DFT results

| crystal | case | method | remark | result |
|---|---|---|---|---|
| Si(100)-2×1 surface saturated with H–Si–Si–OH dimers, all oriented the same way within a row | N atom (in a molecule with no bond to the surface; bonded to 3 C; one of 2 alike) of intact adsorbed 1,3-dimethylimidazol-2-ylidene, coverage 0.85 per nm² | r2SCAN on r2SCAN+rVV10 geometries | the surface is metastable, as it has a lower form; at best metastable, as a reacted form is lower; less sure, as electrons probably drifted into a level that the hole pulls down | Bader charge on core-ionised N, counting the hole's positive charge -1.22 e; increase in the adsorbate's Bader electron population with the core hole (an overestimate of the charge transfer) 0.16 |
| bare (101̄0) face of beta-Si₃N₄ | surface N atom (bonded to 3 Si; 2.0 Å below the adsorbate-free surface's top heavy atom) beside reacted aniline (split into C6H6N (on Si) and H (on N)), coverage 0.76 per nm² | r2SCAN on r2SCAN+rVV10 geometries | other products may be lower | Bader atomic charge q(N) in the electronic ground state -2.32 e; Bader charge on core-ionised N, counting the hole's positive charge -1.74 e |